Sc3Rh4Si4 [Immm] by DFT (r2SCAN) -> abs. cross section per particle volume (small sphere in water, 400–700 nm) 15 μm²/μm³, abs. cross section per particle volume (small sphere in water, 700–1350 nm) 5.1 μm²/μm³
Sc3Mg2Pd [Cmmm] by DFT (r2SCAN) -> abs. cross section per particle volume (small sphere in water, 400–700 nm) 27 μm²/μm³, abs. cross section per particle volume (small sphere in water, 700–1350 nm) 6.6 μm²/μm³
Ag2Au8Ge [P4/mmm] by DFT (r2SCAN) -> abs. cross section per particle volume (small sphere in water, 400–700 nm) 29 μm²/μm³, abs. cross section per particle volume (small sphere in water, 700–1350 nm) 1.6 μm²/μm³
CoRhPt [I4mm] by DFT (r2SCAN) -> abs. cross section per particle volume (small sphere in water, 400–700 nm) 11 μm²/μm³, abs. cross section per particle volume (small sphere in water, 700–1350 nm) 2.4 μm²/μm³